Computed values

Q: What does the study of doping limits (r2SCAN, against HSE06's band edges) give for rhombohedral Zn5I2O12 (R3)?
A: The n-type doping limit below the conduction-band bottom is 0.32 eV.

Q: What does the study of doping limits (r2SCAN+rVV10, against HSE06's band edges) give for alpha-NbO(PO4)?
A: The n-type doping limit below the conduction-band bottom is -0.69 eV.

Q: What does the study of doping limits (r2SCAN, against HSE06's band edges) give for monoclinic MgSc8(SH)6Se2S8 (C2)?
A: The n-type doping limit below the conduction-band bottom is 0.97 eV, the p-type doping limit above the valence-band top is 1.00 eV and the lower doping limit is 0.97 eV.

Task: estimate the the study of doping limits (r2SCAN, against HSE06's band edges) result for cubic ordered ZnSe0.875S0.125 (F-43m).
Answer: n-type doping limit below the conduction-band bottom -0.12 eV and p-type doping limit above the valence-band top -0.45 eV

Task: estimate the the study of doping limits (r2SCAN+rVV10, against HSE06's band edges) result for orthorhombic ordered Hg0.5Cd0.5Te0.25S0.75 (Cmm2).
Answer: n-type doping limit below the conduction-band bottom -0.49 eV

Task: estimate the the study of doping limits (r2SCAN+rVV10, against HSE06's band edges) result for tetragonal Rb2CdSnTe4 (I-42m).
Answer: n-type doping limit below the conduction-band bottom -0.32 eV

Q: What does the study of doping limits (r2SCAN, against HSE06's band edges) give for Be2GeSiAs4 (I-4)?
A: The n-type doping limit below the conduction-band bottom is -0.02 eV and the p-type doping limit above the valence-band top is -0.40 eV.

Q: What does the study of doping limits (r2SCAN+rVV10, against HSE06's band edges) give for tetragonal AgIn2AsSe2 (I-4m2)?
A: The n-type doping limit below the conduction-band bottom is -0.39 eV and the p-type doping limit above the valence-band top is 0.37 eV.

Q: What does the study of doping limits (r2SCAN, against HSE06's band edges) give for tetragonal MgBeS2 (I-42d)?
A: The n-type doping limit below the conduction-band bottom is 0.17 eV and the p-type doping limit above the valence-band top is 0.23 eV.

Q: What does the study of doping limits (r2SCAN+rVV10, against HSE06's band edges) give for tetragonal ordered GaSb0.75As0.25 (I-42m)?
A: The n-type doping limit below the conduction-band bottom is -0.24 eV, the p-type doping limit above the valence-band top is -0.85 eV and the lower doping limit is -0.85 eV.

Task: estimate the the study of doping limits (r2SCAN+rVV10, against HSE06's band edges) result for monoclinic TiS3 (P2_1/m).
Answer: n-type doping limit below the conduction-band bottom -0.94 eV and p-type doping limit above the valence-band top -0.74 eV

Q: What does the study of doping limits (r2SCAN+rVV10, against HSE06's band edges) give for trigonal HfW2O2Se4 (P-3m1)?
A: The n-type doping limit below the conduction-band bottom is -0.26 eV.

Q: What does the study of doping limits (r2SCAN, against HSE06's band edges) give for Cs4SrHgF8 (P4/mbm)?
A: The n-type doping limit below the conduction-band bottom is 1.36 eV.

Task: estimate the the study of doping limits (r2SCAN, against HSE06's band edges) result for tetragonal ordered Hf0.75Ti0.25O2 (I-42m).
Answer: n-type doping limit below the conduction-band bottom 0.77 eV and p-type doping limit above the valence-band top 1.82 eV

Task: estimate the the study of doping limits (r2SCAN+rVV10, against HSE06's band edges) result for tetragonal Cs2InBr3F2 (P4/mmm).
Answer: n-type doping limit below the conduction-band bottom 0.76 eV

Task: estimate the the study of doping limits (r2SCAN, against HSE06's band edges) result for rhombohedral Sc2CO (R-3m).
Answer: n-type doping limit below the conduction-band bottom -0.84 eV, p-type doping limit above the valence-band top 0.40 eV and lower doping limit -0.84 eV

Q: What does the study of doping limits (r2SCAN+rVV10, against HSE06's band edges) give for rhombohedral Bi2GeS4 (R-3m)?
A: The n-type doping limit below the conduction-band bottom is 0.62 eV and the p-type doping limit above the valence-band top is 1.11 eV.

Q: What does the study of doping limits (r2SCAN+rVV10, against HSE06's band edges) give for Pr2SeS2 (Pnma)?
A: The n-type doping limit below the conduction-band bottom is -1.60 eV and the p-type doping limit above the valence-band top is -0.18 eV.

Q: What does the study of doping limits (r2SCAN, against HSE06's band edges) give for triclinic LiGeS2 (P-1)?
A: The n-type doping limit below the conduction-band bottom is 1.08 eV.

Task: estimate the the study of doping limits (r2SCAN+rVV10, against HSE06's band edges) result for tetragonal Ba4In2Te2S5 (P4/mbm).
Answer: n-type doping limit below the conduction-band bottom 0.37 eV and p-type doping limit above the valence-band top 0.32 eV

Q: What does the study of doping limits (r2SCAN, against HSE06's band edges) give for orthorhombic BaY2O4 (Pnma)?
A: The n-type doping limit below the conduction-band bottom is 0.11 eV and the p-type doping limit above the valence-band top is 0.70 eV.

Q: What does the study of doping limits (r2SCAN+rVV10, against HSE06's band edges) give for tetragonal Ba2OTe (P4/nmm)?
A: The n-type doping limit below the conduction-band bottom is -1.08 eV and the p-type doping limit above the valence-band top is 0.22 eV.

Task: estimate the the study of doping limits (r2SCAN+rVV10, against HSE06's band edges) result for monoclinic W3Te2Se4 (C2/c).
Answer: n-type doping limit below the conduction-band bottom -0.88 eV

Q: What does the study of doping limits (r2SCAN, against HSE06's band edges) give for orthorhombic TlAgS (Pnma)?
A: The n-type doping limit below the conduction-band bottom is 0.29 eV.